Computed values

With PET-OMat-S (machine-learned potential), we obtain for CoGe₂ (C2/m) a total energy with respect to the I4/mcm structure of 4.11 meV/atom.